Simulation summary

PBEsol run on fcc Cu asymmetric Σ75 grain boundary (3 -4 0)/(2 -11 10) (52.2°) with interstitial H, site ranked 2 of 151 by stability with a machine-learned interatomic potential (1 = most stable), 1.04 solute atoms/nm² (remark: not checked against measurements) finished: segregation energy from its most stable site in bulk Cu (negative if bound) = -0.23 eV